Calculated properties

When O trapped at a vacancy of Al in TiAlN2 (I41/amd) (O next to 2 Al and 3 Ti and 1 N, host N displaced off the lattice sites) is calculated with r²SCAN, the lowest of the three local vibrational mode energies of O (host atoms fixed) is 54 meV, the O LVM energy (middle of 3 modes, fixed host) is 55 meV and the highest of the three localised-mode energies of oxygen (frozen host) is 74 meV.